Computed values

Within DFT-r2SCAN, an O interstitial in melt-quenched amorphous La–Al–O (20 at.% La, 20 at.% Al and 60 at.% O) (site average) (remark: the same calculation in HSE06 failed its lab check; a learned potential made the glass) is found to have a (0/+1) level relative to the valence band maximum of 0.22 eV, an acceptor ionization energy (-1/0) of 1.39 eV, a (-2/-1) level relative to the valence band maximum of 0.81 eV and a (-2/0) level relative to the valence band maximum of 1.10 eV.
Within DFT-r2SCAN, O-site H in melt-quenched amorphous Si–N–O (36.4 at.% Si, 18.2 at.% N and 45.5 at.% O) (site average) (remark: the same calculation in HSE06 failed its lab check in oxides; a learned potential made the glass) is found to have a (0/+1) level relative to the valence band maximum of 1.97 eV, an acceptor ionization energy (-1/0) of 2.41 eV and a (-1/+1) level relative to the valence band maximum of 2.19 eV.